Calculated properties

r2SCAN gives a Zn atom (bonded to 4 O and 1 H; to 4 O without the defect; 1.92 Å from the defect) at interstitial H (charge -1; as H on metal; nearest metals Zn at 1.6 Å, Zn at 1.9 Å, In at 2.5 Å, Zn at 2.7 Å and In at 2.8 Å) in amorphous InGaZnO4 (cooled at 3 K/ps) (remark: such values missed their lab check; a learned potential made the glass; usually not the lowest form at this charge; includes a lasting rearrangement of the glass; the sign means little, as η is near 1) a zinc-67 quadrupolar coupling C_Q of -11.2 MHz and an electric-field-gradient (EFG) asymmetry η of 0.93.

HSE06 on r2SCAN geometries gives a Zn atom (bonded to 4 O; 3.57 Å from the defect) at an O vacancy holding one H (charge -1; as H on metal; the missing O was bonded to 3 In; nearest metals In at 2.1 Å, In at 2.1 Å, In at 2.2 Å, Ga at 3.3 Å and In at 3.3 Å) in amorphous In-Ga-Zn oxide (In:Ga:Zn = 2:1:2) (remark: such values missed their lab check; a learned potential made the glass; metals trap two of the electrons, and in HSE06 such forms are almost never as stable as charge +1) a zinc-67 quadrupolar coupling C_Q of 15.7 MHz.

r2SCAN predicts that a Zn atom (bonded to 4 O; 2.45 Å from the defect) at interstitial H (charge +1; as a hydroxyl; nearest metals Zn at 2.4 Å, Ga at 2.5 Å, Zn at 2.7 Å, Zn at 2.7 Å and Zn at 2.7 Å) in a-InGaZnO (In:Ga:Zn = 1:1:4) (remark: such values missed their lab check; a learned potential made the glass; includes a lasting rearrangement of the glass; the sign means little, as η is near 1) has a zinc-67 quadrupolar coupling C_Q of -15.8 MHz and an electric-field-gradient (EFG) asymmetry η of 0.98.

r2SCAN predicts that a Zn atom (bonded to 3 O; to 4 O without the defect; 1.83 Å from the defect) at an O vacancy (charge 0; the missing O was bonded to 1 In and 3 Zn; nearest metals In at 1.5 Å, Zn at 1.8 Å, Zn at 1.9 Å, Zn at 2.6 Å and Zn at 3.0 Å) in a-InGaZnO (In:Ga:Zn = 5:1:6) (remark: such values missed their lab check; a learned potential made the glass) has a zinc-67 quadrupolar coupling C_Q of 17.8 MHz and an electric-field-gradient (EFG) asymmetry η of 0.75.

r2SCAN gives a Zn atom (bonded to 4 O at 1.90 to 2.05 Å) (the lower in coupling of 2 such) in amorphous In-Ga-Zn oxide (In:Ga:Zn = 3:1:2) (defect-free, quenched sample 4) (remark: such values missed their lab check; a learned potential made the glass; the sign means little, as η is near 1) a zinc-67 quadrupolar coupling C_Q of -19.2 MHz and an electric-field-gradient (EFG) asymmetry η of 0.95.

LAK on r2SCAN geometries predicts that a Zn atom (bonded to 4 O; 3.71 Å from the defect) at an O vacancy (charge 0; the missing O was bonded to 2 Ga and 2 Zn; nearest metals Ga at 1.6 Å, Ga at 1.7 Å, Zn at 2.6 Å, Zn at 2.8 Å and Zn at 3.3 Å) in amorphous GaZnO_x (Ga/Zn = 1/2) (remark: such values missed their lab check; a learned potential made the glass; includes a lasting rearrangement of the glass) has a zinc-67 quadrupolar coupling C_Q of 19.9 MHz.

r2SCAN predicts that a Zn atom (bonded to 4 O; 3.57 Å from the defect) at an O vacancy (charge +2; the missing O was bonded to 4 Zn; nearest metals Zn at 1.9 Å, Zn at 2.4 Å, Zn at 2.7 Å, Zn at 2.8 Å and Ga at 3.1 Å) in amorphous Ga-Zn oxide (Ga:Zn = 1:5) (remark: such values missed their lab check; a learned potential made the glass; includes a lasting rearrangement of the glass) has a zinc-67 quadrupolar coupling C_Q of 13.6 MHz and an electric-field-gradient (EFG) asymmetry η of 0.40.

HSE06 on r2SCAN geometries gives a Zn atom (bonded to 4 O; 3.55 Å from the defect) at an O vacancy holding one H (charge +1; as H on metal; the missing O was bonded to 1 In, 1 Ga and 1 Zn; nearest metals Ga at 2.0 Å, Zn at 2.3 Å, In at 2.7 Å, Zn at 3.3 Å and Zn at 3.5 Å) in a-InGaZnO (In:Ga:Zn = 1:3:6) (remark: such values missed their lab check; a learned potential made the glass; includes a lasting rearrangement of the glass) a zinc-67 quadrupolar coupling C_Q of -15.4 MHz.

LAK on r2SCAN geometries predicts that a Zn atom (bonded to 4 O; 2.96 Å from the defect) at interstitial H (charge -1; as a hydroxyl; nearest metals Ga at 2.4 Å, In at 2.7 Å, In at 2.8 Å, Zn at 3.0 Å and In at 3.0 Å) in a-InGaZnO (In:Ga:Zn = 1:1:2) (remark: such values missed their lab check; a learned potential made the glass; it may ionize in a larger cell; metals trap two of the electrons, and in HSE06 such forms are almost never as stable as charge +1; includes a lasting rearrangement of the glass) has a zinc-67 quadrupolar coupling C_Q of -28.6 MHz.

LAK on r2SCAN geometries gives a Zn atom (with a share of the trapped electrons; neighbours O at 2.01, 2.03 and 2.04 Å; nearest metal Zn at 2.71 Å; 4.76 Å from the defect) at interstitial H (charge -1; as a hydroxyl; nearest metals In at 2.6 Å, In at 2.7 Å, In at 2.7 Å, Zn at 2.9 Å and Zn at 3.1 Å) in amorphous InZnO_x (In/Zn = 1/1) (remark: such values missed their lab check; a learned potential made the glass; metals trap two of the electrons, and in HSE06 such forms are almost never as stable as charge +1; includes a lasting rearrangement of the glass) a zinc-67 quadrupolar coupling C_Q of -9.6 MHz and an electric-field-gradient (EFG) asymmetry η of 0.61.

r2SCAN gives a Zn atom (bonded to 5 O; 3.75 Å from the defect) at an O vacancy holding one H (charge +1; as H on metal; the missing O was bonded to 2 In and 1 Zn; nearest metals In at 1.9 Å, In at 2.2 Å, Zn at 3.0 Å, Ga at 3.2 Å and In at 3.7 Å) in amorphous In-Ga-Zn oxide (In:Ga:Zn = 3:1:1) (remark: such values missed their lab check; a learned potential made the glass; includes a lasting rearrangement of the glass) a zinc-67 quadrupolar coupling C_Q of -26.9 MHz and an electric-field-gradient (EFG) asymmetry η of 0.50.

LAK on r2SCAN geometries gives a Zn atom (bonded to 3 O and 1 H; to 4 O without the defect; 1.76 Å from the defect) at an O vacancy holding one H (charge -1; as H on metal; the missing O was bonded to 4 Zn; nearest metals Zn at 1.8 Å, Zn at 1.9 Å, Zn at 2.4 Å, Zn at 2.6 Å and Zn at 3.2 Å) in amorphous InZnO_x (In/Zn = 1/5) (remark: such values missed their lab check; a learned potential made the glass; it may ionize in a larger cell; metals trap two of the electrons, and in HSE06 such forms are almost never as stable as charge +1) a zinc-67 quadrupolar coupling C_Q of -14.1 MHz.

HSE06 on r2SCAN geometries predicts that a Zn atom (bonded to 4 O; 3.84 Å from the defect) at interstitial H (charge +1; as a hydroxyl; nearest metals Zn at 2.3 Å, In at 2.6 Å, In at 2.7 Å, In at 2.8 Å and In at 2.9 Å) in a-InGaZnO (In:Ga:Zn = 5:1:3) (remark: such values missed their lab check; a learned potential made the glass; the sign means little, as η is near 1) has a zinc-67 quadrupolar coupling C_Q of -23.7 MHz.

HSE06 on r2SCAN geometries predicts that a Zn atom (bonded to 4 O at 1.88 to 2.01 Å) in a-InGaZnO (In:Ga:Zn = 2:1:1) (defect-free, quenched sample 4) (remark: such values missed their lab check; a learned potential made the glass) has a zinc-67 quadrupolar coupling C_Q of -25.8 MHz.

LAK on r2SCAN geometries gives a Zn atom (bonded to 4 O; 3.78 Å from the defect) at an O vacancy holding one H (charge +1; as H on metal; the missing O was bonded to 2 Ga and 2 Zn; nearest metals Zn at 1.6 Å, Zn at 1.9 Å, Ga at 3.1 Å, Zn at 3.1 Å and Ga at 3.2 Å) in amorphous GaZnO_x (Ga/Zn = 1/1) (remark: such values missed their lab check; a learned potential made the glass; includes a lasting rearrangement of the glass) a zinc-67 quadrupolar coupling C_Q of 14.7 MHz.

HSE06 on r2SCAN geometries gives a Zn atom (bonded to 5 O at 1.89 to 2.29 Å) in amorphous In-Ga-Zn oxide (In:Ga:Zn = 2:2:1) (defect-free, quenched sample 4) (remark: such values missed their lab check; a learned potential made the glass; the sign means little, as η is near 1) a zinc-67 quadrupolar coupling C_Q of 24.1 MHz.

LAK on r2SCAN geometries gives a Zn atom (bonded to 4 O; 2.47 Å from the defect) at interstitial H (charge +1; as a hydroxyl; nearest metals Zn at 2.3 Å, Zn at 2.3 Å, Zn at 2.5 Å, Zn at 2.5 Å and In at 2.6 Å) in amorphous InZnO_x (In/Zn = 1/3) (remark: such values missed their lab check; a learned potential made the glass) a zinc-67 quadrupolar coupling C_Q of 16.0 MHz.